Task: estimate the r2SCAN result for Cl located at the Σ5 (001) twist grain boundary of fcc Cu (on the most open Cu site of the GB, 1 solute/0.64 nm²) (remark: this method missed its lab check).
Answer: ΔE_seg (bulk Cu substitutional reference, negative = exothermic segregation) -0.72 eV